r2SCAN on HSE06 geometries run on AlN, Li on the Al site next to S on the N site, charge +1, spin 1, about Cs symmetry, nucleus: N with 4 Al at 1.87 to 1.90 Å, 2.91 Å from the atom with the most spin, mean of 2 alike (remark: in a test radical the isotropic part was over 25% off the all-electron value) finished: a_iso(¹⁴N) = 1.35 MHz, dipolar hyperfine coupling T of ¹⁴N (A∥ = A_iso + 2T) = 1.06 MHz